Calculated properties

r²SCAN gives the Si(Ga)–Cd(Ga) complex in hexagonal gallium(III) nitride (charge 0, C1 symmetry, local vibrational mode: the 2nd highest of 10 found about its light atoms, mainly a stretch of N-Si) (remark: the defect has a further local mode, which wasn't calculated; may lie within the host's longitudinal optical band) a share of the mode's kinetic energy (on an N 1.78 Å from the defect's Si) of 0.60 and a share of the mode's kinetic energy (on the defect's Si) of 0.18.
r²SCAN gives the P(In)–Be(In) complex in cubic indium(III) phosphide in F-43m, cubic (charge -1, Cs symmetry, local vibrational mode: the 7th highest of 13 found about its light atoms, mostly of atoms other than the defect's Be and P, in a phonon gap) (remark: further local modes may be missing; the cell may be too small) a share of the mode's kinetic energy (on a P 2.32 Å from the defect's P, the higher in share of 2 such) of 0.34, a share of the mode's kinetic energy (on a P 2.32 Å from the defect's P, the lower in share of 2 such) of 0.26, a share of the mode's kinetic energy (on a P 2.24 Å from the defect's Be) of 0.21 and a share of the mode's kinetic energy (on a P 2.26 Å from the defect's Be) of 0.02.
r²SCAN predicts that the H(i)–Ti(Mg) complex in magnesia in Fm-3m, cubic (charge -1, C3v symmetry, local vibrational mode: the highest of 2) has a share of the mode's kinetic energy (on the defect's H) of 0.98 and an angle of the motion from a ⟨111⟩ direction (for the defect's H) of 1 degrees.
r²SCAN gives the Cl(O)–C(Al) complex in corundum (aluminum oxide) (charge +1, C1 symmetry, local vibrational mode: the highest of 3, mainly a stretch of O-C) a share of the mode's kinetic energy (on the defect's C) of 0.68, a share of the mode's kinetic energy (on an O 1.36 Å from the defect's C) of 0.25 and an angle of the motion from the c axis (for the defect's C) of 61 degrees.
r²SCAN gives the v(Ga)–Si(Ga) complex in zinc-blende gallium(III) phosphide (charge -2, Cs symmetry, local vibrational mode: the 2nd highest of 4) a share of the mode's kinetic energy (on the defect's Si) of 0.52, a share of the mode's kinetic energy (on a P 2.30 Å from the defect's Si) of 0.21, a share of the mode's kinetic energy (on a P 2.31 Å from the defect's Si, the higher in share of 2 such) of 0.10, a share of the mode's kinetic energy (on a P 2.31 Å from the defect's Si, the lower in share of 2 such) of 0.10 and an angle of the motion from a ⟨100⟩ direction (for the defect's Si) of 19 degrees.